Calculated properties

## LiInS2 (R-3m)
DFT-PBEsol results
electron effective mass: 0.46 m_e

## AgAsO$_{3}$ (#12)
r2SCAN-L results
electron effective mass: 0.26 m_e

## Sr2Pb2Ge2Sb3As (Cm)
HLE16 results
electron effective mass: 0.16 m_e

## CdKO$_{4}$P (#82)
DFT-r2SCAN results
electron effective mass: 0.56 m_e

## CaPdF6 (Fm-3m)
DFT (LDA) results
remark: doubtful
electron effective mass: 1.57 m_e

## ordered Sr$_{0.5}$Ca$_{0.5}$C$_{2}$N$_{2}$S$_{2}$ (#5)
DFT-r2SCAN results
remark: doubtful
electron effective mass: 1.54 m_e

## H$_{4}$SeTe$_{3}$Tl$_{4}$ (#1)
N12 results
electron effective mass: 0.21 m_e

## HfI$_{2}$Se$_{2}$ (#12)
r2SCAN+D3(BJ)-ATM results
electron effective mass: 0.77 m_e

## AgS$_{2}$Y (#164)
DFT-r2SCAN results
electron effective mass: 0.61 m_e

## Al$_{2}$As$_{2}$GaP (#119)
DFT-PBEsol results
remark: doubtful
electron effective mass: 0.34 m_e

## Na4Be4As3P (I4mm)
r2SCAN-L results
electron effective mass: 0.51 m_e

## MgO$_{4}$SnZn (#74)
DFT-r2SCAN results
electron effective mass: 0.28 m_e